Calculated properties

At the DFT (r2SCAN) level, Mg2SiSe4 (space group Fd-3m) shows a hole eff. mass (directional harmonic avg.) of 0.594 m_e, a VRH shear modulus G of 35.58 GPa, an E_VRH of 90.69 GPa, a single-crystal elastic constant C11 of 102.4 GPa and a single-crystal elastic constant C12 of 49.35 GPa.
At the PET-OMAD-S (machine-learned potential) level, In3Ga2SbAs4 (space group Cm) shows a ΔE_f of -0.19 eV/atom.